Calculated properties

B2GP-PLYP-D3(BJ)//ωB97X-D3(BJ) gives the gas-phase dissociative ionization e⁻ + SiCl3(NEt2) → SiCl3 + NEt2⁺ (rearranged) + 2 e⁻ (remark: not checked against measurements) a thermodynamic threshold energy at 0 K of 9.24 eV. PBE0-D3(BJ)//ωB97X-D3(BJ) gives the gas-phase dissociative ionization e⁻ + GeH2I2 → GeH2I⁺ + I + 2 e⁻ (remark: not checked against measurements) a thermodynamic threshold energy at 0 K of 10.44 eV. r²SCAN-D4//ωB97X-D3(BJ) predicts that gas-phase dissociative attachment (e + Ir(PF$_{3}$) → PF$_{3}$ + Ir⁻) (remark: not checked against measurements) has a thermodynamic threshold energy at 0 K of 1.24 eV. CCSD(T)//ωB97X-D3(BJ) gives the gas-phase dissociative electron attachment e⁻ + WO3 → WO2 + O⁻ (remark: not checked against measurements) a thermodynamic threshold energy at 0 K of 4.72 eV. PBE0-D3(BJ)//ωB97X-D3(BJ) gives electron-impact cracking of BHBr gas to BBr⁺ + H + 2e⁻ (remark: not checked against measurements) a thermodynamic threshold energy at 0 K of 12.40 eV. ωB97M-V//ωB97X-D3(BJ) gives the gas-phase dissociative ionization e⁻ + MoCp2(OMe)2 → MoCp2(OMe)⁺ + OCH3 + 2 e⁻ (remark: not checked against measurements) a thermodynamic threshold energy at 0 K of 7.78 eV. CCSD(T)//ωB97X-D3(BJ) predicts that the dissociative attachment process e + AlH$_{2}$(OH$_{2}$) → H⁻ + AlH(OH$_{2}$) in the gas phase (remark: not checked against measurements; a structure keeps a stray imaginary mode) has a thermodynamic threshold energy at 0 K of 1.56 eV. r²SCAN-D4//ωB97X-D3(BJ) predicts that the gas-phase dissociative ionization e⁻ + Si2Br6 → SiBr3⁺ + SiBr3 + 2 e⁻ (parent molecule: hexabromodisilane) (remark: not checked against measurements) has a thermodynamic threshold energy at 0 K of 10.54 eV.